At the PET-OMAD-S (machine-learned potential) level, tetragonal MgH2 (under an applied pressure of 1.5 GPa) shows a lowest optical phonon at the zone centre (negative if imaginary) of 127.6 cm⁻¹. According to r2SCAN meta-GGA, trigonal Ge3Sn in No. 156 (remark: metallic, and in good metals electrons carry most of the heat; the lattice part leaves out scattering by electrons, so may be too high) has a lowest optical phonon at the zone centre (negative if imaginary) of 34.30 cm⁻¹, a lattice thermal conductivity along the c axis at 300 K of 3.776 W/(m K) and a mean lattice thermal conductivity at 300 K with a single isotope of each element of 7.946 W/(m K). According to MACE-MPA-0 (machine-learned potential), orthorhombic YRhAuIn in No. 47 (remark: doubtful: it relaxed to a cell whose proportions differ from the given one's by over 8%) has a lowest optical phonon at the zone centre (negative if imaginary) of 48.37 cm⁻¹. According to PET-OMAD-S (machine-learned potential), L10 TaIr has a lowest optical phonon at the zone centre (negative if imaginary) of 132.0 cm⁻¹. According to SevenNet-l3i5 (machine-learned potential), monoclinic CaBi2S3O in No. 8 has a lowest optical phonon at the zone centre (negative if imaginary) of -43.08 cm⁻¹. According to r2SCAN meta-GGA, CdGa4Sb4Te in R3m has a lowest optical phonon at the zone centre (negative if imaginary) of 28.32 cm⁻¹. According to r2SCAN meta-GGA, Ba3Cr2S6 in I4/mmm has a lowest optical phonon at the zone centre (negative if imaginary) of 46.32 cm⁻¹. At the PET-OMat-S+D3(BJ) (machine-learned potential) level, monoclinic In2Al2N3P in No. 8 (uniaxially strained by +0.5% along [001]) shows a lowest optical phonon at the zone centre (negative if imaginary) of 83.91 cm⁻¹.